Calculated properties

Task: estimate the r²SCAN result for the B_C defect (site 2 of 7) in NbHf5TiC7 (Cm, #8) (1 in 21).
Answer: DOS within ~0.4 eV of EF 0.174 states/eV per atom

Q: What does HISS give for RuNiLaGe2(100) (I-4m2, #119) (12.2 Å film)?
A: The computed bandgap is 0.0 eV.

Task: estimate the GGA-PBEsol result for ScLuC3N6 (R3, #146).
Answer: relative permittivity εr (electronic contribution, averaged over directions) 4.349, static refractive index n(0) averaged over directions 2.085 and birefringence (ne − no) 0.738

Task: estimate the PET-OMAD-S (machine-learned potential) result for ordered Rb0.5K2.5P (P3m1, #156).
Answer: elastic stiffness coefficient c44 5.31 GPa, Voigt-Reuss-Hill Poisson ratio ν_VRH 0.305, longitudinal sound velocity vl (polycrystalline) 3.273 km s⁻¹, polycrystalline shear wave velocity 1.733 km s⁻¹ and Debye characteristic temperature from elastic data 176.4 K

Q: What does HSE03 give for SnVO2 (R-3m, #166)?
A: The net magnetization is 0.5 μ_B/atom.

Q: What does GGA-PBEsol give for Zr substituting for Ac in AcScO3 (Imma) (1 in 8) (remark: doubtful: differences from other cells or methods may come from unequal k-meshes, smearings or other settings)?
A: The largest atomic spin magnetic moment is 0.359 Bohr magnetons.

Q: What does WC give for Al4AuPdY2(010) (Amm2, #38) (4.3 Å film)?
A: The E_vac − EF is 3.6 eV.

Task: estimate the GLLB-SC result for ordered SrTe0.75S0.25 (Pm-3m, #221).
Answer: directional harmonic mean hole mass ⟨1/mh*⟩⁻¹ 0.432 m0

Q: What does r2SCAN+rVV10 give for WTaSe4 (Pmma, #51)?
A: The atomic volume is 21 Å3/atom.

Task: estimate the vdW-DF3-opt1 result for SnCdZnGeAs4 (P1, #1) (remark: doubtful: it includes the strain energy of another functional's geometry).
Answer: E_f -0.1 eV/atom

Q: What does GGA-PBEsol give for BaSi(010) (Pnma, #62) (4.1 Å film)?
A: The specific surface energy is 0.6 J m-2.

Q: What does GGA-PBEsol give for Cu4Au3Rh(100) (C2/m, #12) (10.0 Å film)?
A: The E_vac − EF is 5.1 eV.

Task: estimate the GGA-PBEsol result for ScTi2Ni3 (P4/mmm).
Answer: DOS within ~0.4 eV of EF 1.073 states/eV per atom

Q: What does r²SCAN give for the S_Se^{0} defect in In5AgS4Se4 (P-42m, #111) (28-atom cell)?
A: The computed largest spacing between adjacent energy levels near the Fermi level is 0.654 eV and the computed gap between the highest occupied and lowest unoccupied levels is 0.654 eV.

Task: estimate the HSE result for SrAsH(110) (P21/m, #11) (15.8 Å film).
Answer: ionization energy 4.0 eV

Q: What does r²SCAN give for the (10-10) surface of Y3PtPd2Sn3 (P-62m) (12.9 Å film)?
A: The E_vac − EF is 3.2 eV.

Q: What does HSE give for Pd2B(010) (Pnnm, #58) (12.7 Å film)?
A: The computed bandgap is 0.0 eV.

Q: What does r2SCAN+D3(BJ) give for CaSb2F12 (C2, #5)?
A: The mean interlayer distance is 9.469 Å.

Q: What does r²SCAN give for the O_N defect (site 1 of 2) in WMg3N3 (Cmcm, #63) (16.7% O) (remark: doubtful: the result may have an error that comes from the set-up or the analysis)?
A: The average distance from the impurity site to the 6 nearest atoms is 2.205 Å.

Task: estimate the r2SCAN+D3(BJ)-ATM result for the V_Al^{0} defect (site 1 of 2) in Al3MoNb12 (Pmmm, #47) (32-atom cell, from the pure elements).
Answer: formation energy E_f 4.5 eV

Q: What does r²SCAN give for NiCoPdFeMn2 (I4mm, #107)?
A: The DOS within ~0.4 eV of EF is 0.549 states/eV per atom, the spin polarisation in the vicinity of the Fermi level is -48.35 %, the largest atomic spin magnetic moment is 3.894 Bohr magnetons and the mixing energy relative to Mn2FePdNi2 and Mn2FePdCo2 in the P4mm structure is -0.169 meV atom⁻¹.

Q: What does TASK give for the V_Sc^{0} defect in BiSc2LaO6 (Pmm2, #25) (30-atom cell) (remark: doubtful)?
A: The computed largest spacing between adjacent energy levels near the Fermi level is 2.323 eV.

Task: estimate the r²SCAN result for CdCu2GeS2Te2 (P1, #1).
Answer: energy at which optical absorption first reaches 10 per micrometre 1.438 eV, reflectivity R(λ = 589 nm) 28.18 %, refractive index n (λ = 589 nm) 2.970, extinction coefficient at 589 nm 0.884, refractive index n (λ = 193 nm) 1.906 and extinction coefficient at 193 nm 1.927

In experiments on ZnTe (sphalerite, F-43m), the band gap is 2.2 eV.
Task: estimate the HSE result for ZnTe (C222, #21).
Answer: computed bandgap 1.3 eV

Task: estimate the HSE result for Ga3In3P2Sb2As2 (C2, #5) (remark: doubtful: it includes the strain energy of another functional's geometry).
Answer: mixing energy relative to In3Ga3P2Sb4 and In3Ga3P2As4 in the C222 structure 7.691 meV atom⁻¹

Task: estimate the HSE result for the Sn_Cu^{0} defect in SnCuPd (I4/mmm, #139) (30-atom cell, from the pure elements) (remark: doubtful: it includes the strain energy of another functional's geometry).
Answer: formation energy E_f 0.2 eV

Q: What does r²SCAN give for AuAgK2S2 (C2/m, #12)?
A: The computed smallest direct gap is 2.779 eV.

Q: What does GGA-PBEsol give for a neutral Y-on-La antisite in LaY3As4 (Cmmm) (32-atom cell)?
A: The DOS within ~0.4 eV of EF is 0.135 states/eV per atom.

Task: estimate the GGA-PBEsol result for ordered ZrIn0.5Al0.5(100) (I-4m2, #119) (8.3 Å film).
Answer: DOS within ~0.2 eV of EF 0.821 states/eV per atom

Task: estimate the r²SCAN result for Cu2GeS2Te (Imm2).
Answer: a-axis length 3.933 Å, b 11.46 Å and length of lattice vector c 5.551 Å

Task: estimate the optB88-vdW result for AlWMo4 (C2/m, #12).
Answer: DOS within ~0.4 eV of EF 0.597 states/eV per atom

Task: estimate the r²SCAN result for the Li_i^{0} defect in CuK3C4N4 (R3c, #161) (24-atom cell, from the pure elements).
Answer: formation energy E_f 0.9 eV